RPBE//rev-vdW-DF2 gives the reaction HCOOH* → CHOH* + O* on Ru(10-15) precovered with 2.4 Me-amd per nm² (1.69 nm² cell, Me-amd: N,N'-dimethylacetamidinate) (remark: the clean surface was searched harder than the layer; the clean surface's cell may differ in width) an E$_{TS}$(covered) − E$_{TS}$(clean), both relative to the gas phase of 1.16 eV.